Simulation summary

| formula | symmetry | case | measured | theory | computed bandgap [eV] |
|---|---|---|---|---|---|
| ordered NbW0.5Mo0.5 | Cmm2 | +1.6% uniaxial strain along [100] | - | PBE | 0.0 |
| ordered In0.25Ga0.75Sb | P3m1 | -1.5% biaxial strain in the (0001) plane | unstrained In0.25Ga0.75Sb (alloy, F-43m): band gap 0.5 eV (polycrystal, 300 K, electrical and optical) | PBEsol | 0.0 |
| YLuSi2O7 | C2 | - | - | HSE03 | 6.3 |
| HfSe2 | I-42d | - | HfSe2 (P-3m1): band gap 1.1 eV | PBEsol | 1.9 |
| Sr2H3I | P-3m1 | +1% uniaxial strain along [1-100] | - | HSE06@PBE | 3.0 |
| PbZnSSe | P3m1 | - | - | HSE06@PBE | 1.3 |
| CaLaRu2O6 | Fm-3m | - | - | BLYP | 0.0 |
| body-centered cubic Mo | - | at 20 GPa | Mo (Im-3m) at ambient pressure: band gap 0 eV (a metal, no gap) | r2SCAN+rVV10 | 0.0 |
| Al2SeS | P3m1 | P3m1 order with 33% unlike pairs | - | PBE+D3(BJ) | 1.3 |
| ordered Cd0.25Mg0.75O | Cm | +3.6% shear strain between [010] and [001] | - | PBE0@PBE | 3.9 |
| HfZrWC | P-6m2 | -3% uniaxial strain along [0001] | - | r2SCAN | 0.0 |
| Pb3SnTe4 | P4/mmm | - | - | LDA (VWN) | 0.3 |